At the DFT-r2SCAN level, ZnWO4 in P2/c shows a mh* (Fröhlich model) of 2.0 m₀ and an electron Fröhlich mass of 1.5 m₀.